First-principles data

crystal  symmetry  method  result
Na₅LaMo₄O₁₆  No. 88  r²SCAN  La 5d PDOS per atom integrated over occupied states 1.1; centroid of the occupied La 5d PDOS (E_VBM = 0) -2.59 eV; La 4f PDOS per atom integrated over occupied states 0.2; centroid of the occupied La 4f PDOS (E_VBM = 0) -1.55 eV; Mo 4d PDOS per atom integrated over occupied states 3.4; centroid of the occupied Mo 4d PDOS (E_VBM = 0) -3.40 eV
PbMgZnF6  P-31c  r²SCAN  E above hull 19 meV atom⁻¹; crystal binding energy relative to isolated atoms 4.23 eV per atom; crystal density 5.35 g/cc; E_form (SOC) -2.936 eV per atom
Ta2VRh  P4/mmm  r²SCAN  plasma frequency ωp 4.58 eV; r.m.s. Fermi speed 3.96 ×10⁵ m/s; electrical resistivity times electron MFP 10.4 ×10⁻¹⁶ Ω m²; lowest Drude plasma frequency 3.66 eV; largest principal value of ωp 4.97 eV; resistivity–mean free path product along the best axis 8.80 ×10⁻¹⁶ Ω m²
Zr₂Ti₂In  No. 139  r²SCAN  net magnetization 0.00 μ_B/atom
AuGaS2  Fdd2  r²SCAN  magnitude of the S quadrupole coupling constant 14.9 MHz; highest ν_NQR(S) 7.80 MHz
Sr₂IrZn  No. 160  r2SCAN+rVV10  Ir 5d PDOS per atom integrated over occupied states 8.8; occupied Ir 5d band centre relative to EF -2.04 eV; Zn 3d PDOS per atom integrated over occupied states 10; occupied Zn 3d band centre relative to EF -7.25 eV
AgIn3As2Se2  P-4m2  HSE06  theoretical minimum direct energy gap 0.49 eV; theoretical band-gap energy (incl. SOC) 0.40 eV; theoretical lowest direct bandgap including spin-orbit interaction 0.40 eV
Cu2GeTe4  I-42m  r2SCAN+rVV10  enthalpy of formation -0.04 eV per atom